Calculated properties

formula & symmetry & system & functional & result \\
\hline
V3S4Se2 & P3m1, no. 156 & - & optB86b-vdW & D(E) averaged from about 0.2 eV below to about 0.2 eV above E_F 0.477 states/eV per atom; spin polarization P close to the Fermi level -36.07 %; highest spin magnetic moment among all atomic sites 0.848 μB \\
Ti4O5 & I4/m & +2% biaxial strain in the (100) plane & MS-B86bl & D(E) averaged from about 0.2 eV below to about 0.2 eV above E_F 0.449 states/eV per atom; E(ε) − E(0) 7.697 meV per atom; half-trace of the in-plane stress tensor (compression negative) 7.327 GPa \\
ordered Hf0.5Ti2.5C2 & P3m1, no. 156 & at 12 GPa & DFT-HSE06 & D(E) averaged from about 0.2 eV below to about 0.2 eV above E_F 0.196 states/eV per atom \\
Rh3Ru4 & I4/mmm, no. 139 & - & DFT-PBEsol & D(E) averaged from about 0.2 eV below to about 0.2 eV above E_F 1.062 states/eV per atom \\